{"formula": "AuIBr₃", "sg": "P1, No. 1", "xc": "r2SCAN+rVV10", "mean Bader charge (Au) [e]": 0.42, "mean Bader charge (I) [e]": 0.26, "mean Bader charge (Br) [e]": -0.23}
{"formula": "GaIn₂Au₄Sr₂", "sg": "I4/mmm, No. 139", "xc": "r²SCAN", "mean Bader charge (Sr) [e]": 1.45, "mean Bader charge (Au) [e]": -0.94, "mean Bader charge (In) [e]": 0.24, "mean Bader charge (Ga) [e]": 0.40}
{"formula": "YFeCuGe2", "sg": "I-4m2", "xc": "r²SCAN", "mean Bader charge (Y) [e]": 1.71, "mean Bader charge (Fe) [e]": 0.09, "mean Bader charge (Cu) [e]": -0.22, "mean Bader charge (Ge) [e]": -0.79}
{"formula": "Sr5Mn5O13", "sg": "P4/m", "xc": "r2SCAN+U", "mean Bader charge (Sr) [e]": 1.61, "mean Bader charge (Mn) [e]": 1.79, "mean Bader charge (O) [e]": -1.30}
{"formula": "C₅H₆N₂NiO₆", "sg": "P1̄, No. 2", "xc": "r2SCAN+U+rVV10", "mean Bader charge (Ni) [e]": 1.39, "mean Bader charge (C) [e]": 0.89, "mean Bader charge (O) [e]": -1.26, "mean Bader charge (N) [e]": -0.78, "mean Bader charge (H) [e]": 0.55}
{"formula": "La₄B₄Br₅", "sg": "C2/m, No. 12", "xc": "r2SCAN+rVV10", "mean Bader charge (La) [e]": 1.70, "mean Bader charge (B) [e]": -0.75, "mean Bader charge (Br) [e]": -0.76}
{"formula": "SnIr₂RuSc₄", "sg": "R3̄m, No. 166", "xc": "r²SCAN", "mean Bader charge (Sc) [e]": 1.56, "mean Bader charge (Ru) [e]": -1.31, "mean Bader charge (Ir) [e]": -2.07, "mean Bader charge (Sn) [e]": -0.78}
{"formula": "PuSrTlBr₆", "sg": "P3̄1c, No. 163", "xc": "r2SCAN+U", "mean Bader charge (Tl) [e]": 0.75, "mean Bader charge (Sr) [e]": 1.60, "mean Bader charge (Pu) [e]": 1.96, "mean Bader charge (Br) [e]": -0.72}
{"formula": "CrPO₄", "sg": "Pnma, No. 62", "xc": "r2SCAN+U", "mean Bader charge (Cr) [e]": 1.97, "mean Bader charge (P) [e]": 3.87, "mean Bader charge (O) [e]": -1.46}
{"formula": "InY₆Si₂Te₃", "sg": "C2/m, No. 12", "xc": "r2SCAN+rVV10", "mean Bader charge (Y) [e]": 1.69, "mean Bader charge (In) [e]": -1.67, "mean Bader charge (Si) [e]": -2.12, "mean Bader charge (Te) [e]": -1.41}
{"formula": "Sr2CuSi2O7", "sg": "P-421m", "xc": "r²SCAN", "mean Bader charge (Sr) [e]": 1.68, "mean Bader charge (Cu) [e]": 1.22, "mean Bader charge (Si) [e]": 3.30, "mean Bader charge (O) [e]": -1.60}
{"formula": "RhY", "sg": "Cmcm, No. 63", "xc": "r²SCAN", "mean Bader charge (Y) [e]": 1.60, "mean Bader charge (Rh) [e]": -1.60}
{"formula": "C₁₆H₁₈S₂", "sg": "P1̄, No. 2", "xc": "r2SCAN+rVV10", "mean Bader charge (C) [e]": -0.05, "mean Bader charge (H) [e]": 0.04, "mean Bader charge (S) [e]": 0.04}
{"formula": "Sn₃GaAg", "sg": "C2/m, No. 12", "xc": "r²SCAN", "mean Bader charge (Ag) [e]": -0.31, "mean Bader charge (Ga) [e]": 0.06, "mean Bader charge (Sn) [e]": 0.08}
{"formula": "NbB3", "sg": "C2/c", "xc": "r²SCAN", "mean Bader charge (Nb) [e]": 1.41, "mean Bader charge (B) [e]": -0.47}
{"formula": "Y₄N₃S", "sg": "R3̄m, No. 166", "xc": "r²SCAN", "mean Bader charge (Y) [e]": 1.88, "mean Bader charge (N) [e]": -2.01, "mean Bader charge (S) [e]": -1.47}
{"formula": "CuMo₅Nb₆", "sg": "Immm, No. 71", "xc": "r²SCAN", "mean Bader charge (Nb) [e]": 0.63, "mean Bader charge (Mo) [e]": -0.61, "mean Bader charge (Cu) [e]": -0.72}
{"formula": "Rh₇Ca₄Sb₆", "sg": "Im3̄m, No. 229", "xc": "r²SCAN", "mean Bader charge (Ca) [e]": 1.38, "mean Bader charge (Rh) [e]": -0.68, "mean Bader charge (Sb) [e]": -0.12}
{"formula": "FeNbLiSi", "sg": "F4̄3m, No. 216", "xc": "r²SCAN", "mean Bader charge (Li) [e]": 0.81, "mean Bader charge (Nb) [e]": 0.88, "mean Bader charge (Fe) [e]": -0.88, "mean Bader charge (Si) [e]": -0.81}
{"formula": "Sr2Ti4O9F2", "sg": "C2/m", "xc": "r²SCAN", "mean Bader charge (Sr) [e]": 1.70, "mean Bader charge (Ti) [e]": 2.34, "mean Bader charge (O) [e]": -1.23, "mean Bader charge (F) [e]": -0.85}
{"formula": "Au₃Sr₂", "sg": "R3̄m, No. 166", "xc": "r²SCAN", "mean Bader charge (Sr) [e]": 1.43, "mean Bader charge (Au) [e]": -0.95}
{"formula": "C₁₆H₁₉NO₃S", "sg": "P1, No. 1", "xc": "r2SCAN+rVV10", "mean Bader charge (C) [e]": 0.23, "mean Bader charge (H) [e]": 0.05, "mean Bader charge (O) [e]": -1.19, "mean Bader charge (N) [e]": -1.30, "mean Bader charge (S) [e]": 0.19}
{"formula": "SnGe3", "sg": "P-4m2", "xc": "r²SCAN", "mean Bader charge (Sn) [e]": 0.34, "mean Bader charge (Ge) [e]": -0.11}
{"formula": "K₅CsAt₆", "sg": "C2/m, No. 12", "xc": "r2SCAN+rVV10", "mean Bader charge (Cs) [e]": 0.78, "mean Bader charge (K) [e]": 0.82, "mean Bader charge (At) [e]": -0.81}